HBr adsorbed on a clean 4H-SiC (11-20) slab, intact molecule, surface coverage 0.93 nm^-2 by RPBE-D3//r2SCAN+rVV10 (remark: the same calculation in r2SCAN+rVV10 missed its lab check; at best metastable, as a reacted form is lower in r2SCAN+rVV10) -> adsorption energy (negative if bound) -0.55 eV
IrCp(CO)2 adsorbed on Ir(211) precovered with 5.5 H per nm², 1.82 nm² cell by optB88-vdW//rev-vdW-DF2 (remark: the same calculation in rev-vdW-DF2 missed its lab check on clean surfaces; an adsorbate's ring lies on the surface, and has nearly left its metal) -> adsorption energy (negative if bound) -3.40 eV
CH4 adsorbed on Al/Rh-terminated RhAl(110) precovered with 7.9 CH3 per nm², 1.01 nm² cell by r2SCAN+rVV10//rev-vdW-DF2 (remark: the same calculation in rev-vdW-DF2 missed its lab check on clean surfaces) -> adsorption energy (negative if bound) -0.13 eV, change in adsorption energy from the clean surface (positive if weaker) 0.01 eV
pyridine adsorbed on hydroxylated tetragonal SrTiO3(001), SrO-ended, with 3.3 OH that bridge two Sr and 3.3 lattice OH per nm², intact molecule, surface coverage 0.83 nm^-2 by HSE06-D3//r2SCAN+rVV10 (remark: not checked against measurements; the real surface's reconstruction is left out; the surface is metastable, as it has a lower form) -> adsorption energy (negative if bound) -0.86 eV
SiH2I2 on Si-precovered (11.8 nm⁻²), Si-terminated TaSi2(10-12), supercell area of 1.53 nm² by optB88-vdW//rev-vdW-DF2 (remark: the same calculation in rev-vdW-DF2 missed its lab check on clean surfaces) -> adsorption energy (negative if bound) -0.82 eV
SiH3(NMe2) adsorbed on fluorinated wurtzite ZnO(0001), with 5.6 bridging F per nm², intact molecule, surface coverage 0.92 nm^-2 by ωB97M-V//r2SCAN+rVV10 (remark: not checked against measurements; the slab has an unscreened polarization field; a bond of the surface opens) -> adsorption energy (negative if bound) -1.60 eV
MoCl5 on chlorinated m-HfO2(-111) with 2.3 on-top and 6.9 bridge-bonded Cl per nm², intact molecule, surface coverage 0.76 nm^-2 by ωB97M-V//r2SCAN+rVV10 (remark: not checked against measurements) -> adsorption energy (negative if bound) -0.65 eV
Hf(NMe2)4 adsorbed on InP(100)-(2×2), ending in P dimers with one H each, intact molecule, surface coverage 0.72 nm^-2 by RPBE-D3//r2SCAN+rVV10 (remark: not checked against measurements) -> adsorption energy (negative if bound) -0.93 eV
Rh(CH2CHCH2)3 on Rh(111) by rev-vdW-DF2 (remark: this method missed its lab check) -> adsorption energy (negative if bound) -1.81 eV
Al(N(CH3)2)3 adsorbed on Al/Ni-terminated NiAl(110) precovered with 2.4 dmap per nm², 1.64 nm² cell, dmap: 1-dimethylamino-2-propoxide by optB88-vdW//rev-vdW-DF2 (remark: the same calculation in rev-vdW-DF2 missed its lab check on clean surfaces; the surface itself rearranges; the layer rearranges into a higher form than its reference, and a lower one may exist; the layer has a lower arrangement that the search missed) -> adsorption energy (negative if bound) -1.25 eV, change in adsorption energy from the clean surface (positive if weaker) 1.44 eV
HfF3 adsorbed on Si-terminated HfSi(210) (axes b < c < a) by rev-vdW-DF2 (remark: this method missed its lab check) -> adsorption energy (negative if bound) -3.25 eV, formation energy (against Hf(s), HF(g) and H2(g)) -6.47 eV
SiH3CH3(ads) on the mixed Mo–Si termination of tetragonal MoSi2(110) by optB88-vdW//rev-vdW-DF2 (remark: the same calculation in rev-vdW-DF2 missed its lab check) -> adsorption energy (negative if bound) -1.22 eV, formation energy (against CH4(g), SiH4(g) and H2(g)) -0.98 eV
CH3OH on Ru(10-15) precovered with C10H14 (p-cymene) at 0.6 per nm², 1.69 nm² cell, cymene: p-cymene by RPBE//rev-vdW-DF2 (remark: the same calculation in rev-vdW-DF2 missed its lab check on clean surfaces; the search may have missed a lower arrangement of the layer) -> adsorption energy (negative if bound) -0.30 eV
HBr adsorbed on bare Si(111), with adatoms and rest atoms (2×2), coverage 0.65 per nm², intact by r2SCAN+rVV10 (remark: this method missed its lab check; at best metastable, as a reacted form is lower in r2SCAN+rVV10) -> adsorption energy (negative if bound) -0.43 eV
Mo(N(CH3)2)4 adsorbed on Mo(321) pre-covered by 10.8 O atoms nm⁻², supercell area of 1.67 nm² by rev-vdW-DF2 (remark: this method missed its lab check on clean surfaces; the layer rearranges into a higher form than its reference, and a lower one may exist) -> adsorption energy (negative if bound) -3.23 eV
H2 on the bare (0001) facet of hexagonal La2O3, intact molecule, surface coverage 0.83 nm^-2 by r2SCAN+rVV10 -> adsorption energy (negative if bound) -0.10 eV
MoCl5 on alpha-cristobalite SiO2(101) bearing 4.9 surface Si-CH3 groups per nm², intact molecule, surface coverage 0.61 nm^-2 by rev-vdW-DF2//r2SCAN+rVV10 (remark: not checked against measurements; at best metastable, as a reacted form is lower in r2SCAN+rVV10) -> adsorption energy (negative if bound) -0.34 eV
Ni(iPr-dad)2 adsorbed on Ni(111), iPr-dad: 1,4-diisopropyl-1,4-diazabutadiene by r2SCAN+rVV10//rev-vdW-DF2 (remark: the same calculation in rev-vdW-DF2 missed its lab check) -> adsorption energy (negative if bound) -3.67 eV
Al(N(CH3)2)3 adsorbed on Al-terminated RuAl(100) precovered with 1.9 Me-amd per nm², 1.61 nm² cell, Me-amd: N,N'-dimethylacetamidinate by r2SCAN+rVV10//rev-vdW-DF2 (remark: the same calculation in rev-vdW-DF2 missed its lab check on clean surfaces) -> adsorption energy (negative if bound) -2.83 eV, change in adsorption energy from the clean surface (positive if weaker) 0.29 eV
HMe-amd adsorbed on Al/Cu-terminated θ-CuAl2(101), HMe-amd: N,N'-dimethylacetamidine by r2SCAN+rVV10//rev-vdW-DF2 (remark: the same calculation in rev-vdW-DF2 missed its lab check) -> adsorption energy (negative if bound) -1.78 eV, formation energy (against CH4(g), NH3(g) and H2(g)) 3.37 eV
Ta(NtBu)(NEt2)3 adsorbed on bare GaN(10-10), intact molecule, surface coverage 0.55 nm^-2 by rev-vdW-DF2//r2SCAN+rVV10 (remark: not checked against measurements; partly dissociated, with a bond stretched by over 18%) -> adsorption energy (negative if bound) -3.02 eV
GaEt3 adsorbed on Ge(100)-(2×1), with one OH and one H on each dimer, and every OH on the same side of the row, intact molecule, surface coverage 0.78 nm^-2 by rev-vdW-DF2//r2SCAN+rVV10 (remark: not checked against measurements; at best metastable, as a reacted form is lower in r2SCAN+rVV10) -> adsorption energy (negative if bound) -1.03 eV
Si3H8 coadsorbed with a pre-existing acetylacetonate adlayer (2.6 acac per nm²) on a Co/Si-terminated CoSi(100) slab, 1.56 nm² cell, acac: acetylacetonate by optB88-vdW//rev-vdW-DF2 (remark: the same calculation in rev-vdW-DF2 missed its lab check on clean surfaces; an adsorbate has partly split; it may split as it lands) -> adsorption energy (negative if bound) -1.42 eV
ZrCl4 on the clean (001) surface of tetragonal β-Mo2N-type W2N, intact molecule, surface coverage 0.68 nm^-2 by r2SCAN+rVV10 (remark: this method missed its lab check; the surface is metastable, as it has a lower form) -> adsorption energy (negative if bound) -5.06 eV
SiMe4 adsorbed on bare rutile SnO2(110), intact molecule, surface coverage 0.78 nm^-2 by rev-vdW-DF2//r2SCAN+rVV10 (remark: not checked against measurements; depends on the slab's thickness) -> adsorption energy (negative if bound) -0.90 eV
Ni(CO)4 adsorbed on Si-terminated NiSi2(111) precovered with 5.2 H per nm², 1.15 nm² cell by RPBE//rev-vdW-DF2 (remark: the same calculation in rev-vdW-DF2 missed its lab check on clean surfaces; an adsorbed state may be short-lived) -> adsorption energy (negative if bound) 0.19 eV, change in adsorption energy from the clean surface (positive if weaker) -0.01 eV
ZnEt2 adsorbed on bare GaSb(110), coverage 0.63 per nm², intact by HSE06-D3//r2SCAN+rVV10 (remark: the same calculation in r2SCAN+rVV10 missed its lab check; at best metastable, as a reacted form is lower in r2SCAN+rVV10) -> adsorption energy (negative if bound) -1.14 eV
Rh(CH2CHCH2)(CO)2 adsorbed on Si-terminated MnP-type RhSi(011) (axes b < a < c) precovered with 3.8 CH2CHCH2 per nm², supercell area of 1.58 nm² by RPBE//rev-vdW-DF2 (remark: the same calculation in rev-vdW-DF2 missed its lab check on clean surfaces; the layer has a lower arrangement that the search missed) -> adsorption energy (negative if bound) 1.12 eV, change in adsorption energy from the clean surface (positive if weaker) 2.16 eV
SiHCl3 on unpassivated, bare Pd(111), intact molecule, surface coverage 0.95 nm^-2 by r2SCAN+rVV10 (remark: this method missed its lab check; at best metastable, as a reacted form is lower in r2SCAN+rVV10) -> adsorption energy (negative if bound) -0.85 eV
SiCl2F2 adsorbed on the (010) surface of NiSi with mixed Ni/Si termination (lattice parameters b < a < c) by rev-vdW-DF2 (remark: this method missed its lab check) -> adsorption energy (negative if bound) -0.32 eV, formation energy (against HF(g), SiH4(g), HCl(g) and H2(g)) -4.45 eV
acetic acid adsorbed on diamond(111), with one H on each top C atom, coverage 1.14 per nm², intact by ωB97M-V//r2SCAN+rVV10 (remark: not checked against measurements) -> adsorption energy (negative if bound) -0.33 eV
RuCp2/GaP(110), bare surface, intact molecule, surface coverage 0.80 nm^-2 by r2SCAN+rVV10 (remark: this method missed its lab check) -> adsorption energy (negative if bound) -0.70 eV